orthorhombic Cu2PtY3Cd2Mg (space group Amm2, No. 38) | rSCAN (remark: doubtful: it includes the strain energy of another functional's geometry) | mixing enthalpy with respect to P-62m Mg3Y3PtCu2 and P-62m Cd3Y3PtCu2 -7.671 meV per atom